Calculated properties

r²SCAN run on Sr2Pd4Ga3Sb [P-4m2] finished: occupation n_5s per Sb atom = 1.6, normalized first moment of the occupied Sb 5s projected density of states about E_F = -9.78 eV, occupation n_5p per Sb atom = 3.6, normalized first moment of the occupied Sb 5p projected density of states about E_F = -3.39 eV
r²SCAN run on CaCo2Si2N [I4/mmm] finished: G = 64.1 GPa, Young's modulus = 169 GPa, transverse contraction ratio = 0.32, mass density = 4.67 g/cc, bulk modulus under hydrostatic loading = 151 GPa, elastic anisotropy (universal index) = 0.63